Task: estimate the LAK result for Y3Sc3FeSb2 in Amm2.
Answer: ΔHf -0.44 eV per atom

Task: estimate the PBE+D3(BJ) result for a two-dimensional crystal of 1T-stannic selenide in No. 164 (1 layer).
Answer: ionization potential (IP) 5.95 eV

Q: What does GGA-PBEsol give for the (010) face of NbTaAsP in No. 7 (14.3 Å film)?
A: The surface energy per unit area is 2.26 J/m2.

Task: estimate the GGA-PBE result for the (100) face of RuLaSi₃ in No. 107 (6.4 Å film).
Answer: surface energy per unit area 1.26 J/m2

Task: estimate the GGA-PBEsol result for neutral V_N (site 1 of 2) in β-trisilicon tetranitride (28-atom cell) (remark: doubtful).
Answer: total spin moment per cell 0.276 μ_B and highest spin moment of any atom 0.042 μ_B

Q: What does GGA-PBE give for SrCaTi2O6 in I-42m?
A: The calculated max. energy gap near EF is 2.260 eV and the calculated HOMO-LUMO gap is 2.260 eV.

Task: estimate the HSEsol result for the (111) face of cubic strontium difluoride in No. 225 (10.0 Å film).
Answer: ionization potential (IP) 9.39 eV
In experiments on SrF2 (Fm-3m), the ionisation energy is 10.96 eV (printed as work function, Fermi energy plus half the gap).

Q: What does r2SCAN+D3(BJ) give for the (112̄0) face of Zn₅SeTe₄ in No. 160 (8.5 Å film) (remark: doubtful: it includes the strain energy of another functional's geometry)?
A: The surface energy per unit area is 0.43 J/m2.

Q: What does BLYP give for InAlO3 in R32?
A: The calculated max. energy gap near EF is 2.665 eV and the calculated HOMO-LUMO gap is 2.665 eV.

Task: estimate the HSE06@PBE result for the (100) face of Te₅Se in No. 3 (11.6 Å film).
Answer: ionization potential (IP) 5.26 eV

Q: What does r2SCAN+rVV10 give for a two-dimensional crystal of epsilon-molybdic anhydride (3 layers)?
A: The energy of cleavage is 0.42 J/m2.

Task: estimate the PET-MAD-S 1.6+D3(BJ) (machine-learned potential) result for Al₂AsSb in No. 8.
Answer: G_Hill 32.06 GPa and Young's modulus (Voigt–Reuss–Hill average) 81.53 GPa

Task: estimate the vdW-DF result for the (112̄0) face of Zr₃HfN₄ in No. 187 (4.7 Å film).
Answer: average DOS within approximately ±0.2 eV of the Fermi level 0.635 states/eV per atom

Task: estimate the PBE+D3(BJ) result for I_Se (site 3 of 3) in W₂SSe₃ in No. 187 (1 in 18).
Answer: calculated HOMO-LUMO gap 0.000 eV

Task: estimate the r²SCAN result for AuPt₇ in No. 225.
Answer: ΔHf 0.03 eV per atom

Task: estimate the HSE result for the (112̄0) face of GaCu₂ScO₄ in No. 164 (7.7 Å film).
Answer: ionization potential (IP) 4.94 eV

Task: estimate the GGA-PBE result for Lu in P63/mmc.
Answer: average DOS within approximately ±0.2 eV of the Fermi level 1.737 states/eV per atom and mean Fermi speed 2.945 10⁵ m/s

Task: estimate the GGA-PBEsol result for Fe_Ni in NiPtF₄ in No. 65 (1 in 4) (remark: doubtful: the moment doesn't fit the electron count, so bands are partly filled on this k-mesh).
Answer: total spin moment per cell 2.883 μ_B and highest spin moment of any atom 3.396 μ_B

Q: What does GGA-PBE give for a neutral O vacancy (site 4 of 8) in HfZrSi2O8 in Pm (24-atom cell)?
A: The maximum atomic displacement in the host lattice is 0.377 Å.

Task: estimate the PET-OMat-S (machine-learned potential) result for WHfN₂ in No. 187.
Answer: G_Hill 190.1 GPa, Young's modulus (Voigt–Reuss–Hill average) 472.6 GPa, C11 561.0 GPa, C12 146.6 GPa, C13 185.6 GPa and C33 608.5 GPa

Task: estimate the GGA-PBE result for Cd₄Te₃Se in No. 215.
Answer: ω_max(Γ) of the simulation cell 152.9 1/cm and energy of mixing ΔE_mix (reference states: CdTe and CdSe, both in space group F4̄3m) 9.633 meV/atom

Q: What does GGA-PBE give for the (11-20) surface of PdNi in R-3m (5.4 Å film)?
A: The surface energy per unit area is 1.70 J/m2.

Task: estimate the RPBE result for hafnium zirconate (HfZrO₄) in No. 115.
Answer: calculated max. energy gap near EF 4.131 eV and calculated HOMO-LUMO gap 4.131 eV

Q: What does revPBE give for the (001) surface of MnP-type NiSi in Pnma (11.2 Å film)?
A: The electron work function is 4.23 eV.
Measurements on NiSi (Pnma) find a work function of 4.82 eV.

Task: estimate the WC result for the (112̄0) face of sodium bismuth disulfide (NaBiS₂) in No. 166 (8.0 Å film).
Answer: E_vac − E_CBM 2.98 eV

Task: estimate the GGA-PBE result for Mg_Al (next to 2 As and 2 P) in GaInAl₂P₃As in No. 8 (1 in 12) (remark: doubtful).
Answer: substitution energy E_sub 1.04 eV

Task: estimate the RPBE result for InScN₂ in No. 12.
Answer: calculated band gap Eg 1.55 eV

Q: What does PET-OMat-S (machine-learned potential) give for AgNa₃I₄ in No. 215?
A: The bulk modulus B0 is 13 GPa.

Task: estimate the RPBE result for the (112̄0) face of GeSiCSn in No. 156 (7.4 Å film) (remark: doubtful: it includes the strain energy of another functional's geometry).
Answer: surface energy per unit area 0.63 J/m2

Task: estimate the PBEsol+D3(BJ) result for a two-dimensional crystal of dibismuth tritelluride (Bi₂Te₃).
Answer: ionization potential (IP) 5.29 eV

Task: estimate the PBE+D3 result for a two-dimensional crystal of 4H-stannic sulfide (5 layers) (remark: doubtful).
Answer: E_vac − E_CBM 5.36 eV
Measurements on SnS2 (P-3m1) find an electron affinity of 4.2 eV.

Task: estimate the PBEsol+D3 result for a two-dimensional crystal of Al₂SeS in No. 160 (1 layer) (remark: doubtful).
Answer: ionization potential (IP) 6.04 eV